DD-PBE0 run on O-vacancy defect in amorphous InGaZnO₄, structure 1, 168 atoms per cell (remark: a learned potential made the glass; not checked against measurements; the highest saddle's energy is only estimated) finished: long-range migration barrier from the deepest site (charge +2) = 1.58 eV
ωB97M-V//r2SCAN+rVV10 run on acetone adsorbed on amorphous SiO2 with 4.1 OH per nm², non-dissociative adsorption, θ = 0.69 nm⁻² (remark: the same calculation in r2SCAN+rVV10 missed its lab check; one small patch, and a learned potential made the glass; the surface is metastable, as it has a lower form; at best metastable, as a reacted form is lower in r2SCAN+rVV10) finished: adsorption energy (negative if bound) = -1.14 eV